crystal; functional; remark; result
a single Hf adatom at a close-packed step of Ta(110); transition-state theory on r2SCAN+rVV10 with PBEsol's prefactor; "this method missed its lab check on barriers; the program warned about an electronic state; the slab's magnetism may be an artefact"; "step-edge diffusion hop rate per path along the lower side of the step at 25 °C 850000 s⁻¹; step-edge diffusion hop rate per path along the lower side of the step at 100 °C 1.6e+07 s⁻¹; step-edge diffusion hop rate per path along the lower side of the step at 250 °C 4.3e+08 s⁻¹; step-edge diffusion hop rate per path along the lower side of the step at 400 °C 2.7e+09 s⁻¹"
adsorbed Zn monomer at a type-B step (triangular microfacet) on Ag(111); transition-state theory on RPBE with r2SCAN+rVV10's prefactor; the same calculation in r2SCAN+rVV10 missed its lab check on barriers; "step-edge diffusion hop rate per path along the lower side of the step at 25 °C 2.9e+09 s⁻¹; step-edge diffusion hop rate per path along the lower side of the step at 100 °C 1.1e+10 s⁻¹; step-edge diffusion hop rate per path along the lower side of the step at 250 °C 4.7e+10 s⁻¹"
single Mg adatom at a densely packed step edge of Cu(100); transition-state theory on r2SCAN+rVV10; this method missed its lab check on barriers; "step-edge diffusion hop rate per path along the lower side of the step at 25 °C 1.3e+09 s⁻¹; step-edge diffusion hop rate per path along the lower side of the step at 100 °C 6.3e+09 s⁻¹; step-edge diffusion hop rate per path along the lower side of the step at 250 °C 3.9e+10 s⁻¹; step-edge diffusion hop rate per path along the lower side of the step at 400 °C 1.1e+11 s⁻¹"
a single Cr adatom at a B step (with a triangular microfacet) of Hf(0001); transition-state theory on PBEsol; "the same calculation in r2SCAN+rVV10 missed its lab check on barriers; only a scale, as the barrier is under 3 kT"; "step-edge diffusion hop rate per path along the lower side of the step at 250 °C 1.4e+11 s⁻¹; step-edge diffusion hop rate per path along the lower side of the step at 400 °C 2.7e+11 s⁻¹"